DFT results

Task: estimate the r²SCAN result for Ca23PbW7PoO48 [P-1].
Answer: magnetic moment 0.00 μB per atom

Q: What does r²SCAN give for Sc2HfFe5Co [R-3m]?
A: The average energy of a set of vacancies is 2.86 eV.

Task: estimate the r²SCAN result for Zn3(BO3)F3 [P63/m].
Answer: mean atomic volume 10.8 Å³/atom

Task: estimate the r2SCAN+rVV10 result for MgHgGeSiAsP3 [P1].
Answer: decomposition energy ΔEd (compound minus competing phases) 43 meV per atom

Q: What does PBEsol give for the (311) surface of ScO [Fm-3m]?
A: The WF is 3.01 eV.

Task: estimate the r²SCAN result for CsAlS2 [C2/c].
Answer: magnetic moment 0.00 μB per atom

Q: What does r²SCAN give for Y15CuTi15MoO56 [C2]?
A: The D_calc is 5.01 g/cm3, the decomposition energy ΔEd (compound minus competing phases) is 17 meV per atom and the cohesive energy Ec is 6.94 eV per atom.

Task: estimate the HSE06 result for Sc2GeSe [R-3m].
Answer: calculated electronic band gap 0.00 eV